Simulation summary

r2SCAN+U predicts that CuNiO₁₂V₄ (No. 5) has a mh at 8° to the (001) plane normal of 15 mₑ. r2SCAN+U predicts that F₅FeSr (No. 14) has a b-axis hole effective mass of 6.4 mₑ.